CuAg [Pmmn]; r2SCAN-L; E_form 0.13 eV atom⁻¹
Nb₂PtSi₂ [Immm]; DFT-PBEsol; mean atomic volume 15.1 A^3/atom
MgGaAlSeS2Te [P1], +0.8% biaxial strain in the (001) plane; hybrid DFT (HSE06); mean atomic volume 25.8 A^3/atom
ScAl₂CNO [R3̄m], +3% axial strain along [112̄0] at fixed cross-section; AM05 (remark: doubtful: the gap is so narrow that the bands may be crossed or inverted); calculated band gap 0.09 eV
Ge₂Si [P3m1], -1.5% (0001) biaxial strain; GW (G₀W₀@HSE06); calculated min. direct gap 1.936 eV
Cu₃Ga₃S₃Te₂Se [P31m]; rev-vdW-DF2 (remark: doubtful: it includes the strain energy of another functional's geometry); E_form -0.25 eV atom⁻¹
LiCa₂AgBr₆ [R3]; DFT (r2SCAN); wavenumber of the lowest-lying optical phonon at the Brillouin zone centre (negative if imaginary) 44.90 cm-1
AlIn₃P₃Sb [Pm], +2.4% axial strain along [100] at fixed cross-section; hybrid DFT (HSE06); calculated band gap 0.69 eV